Calculated properties

| crystal | symmetry | theory | volume [Å³/atom] |
|---|---|---|---|
| Hf2NbHS6 | R3m | r²SCAN+D4 | 19.6 |
| TaSeBr2 | Cmcm | rev-vdW-DF2 | 27.7 |
| In4Sn intermetallic | R3m | DFT (r2SCAN) | 26.7 |
| CuI7 | Cm | r²SCAN+rVV10 | 37.9 |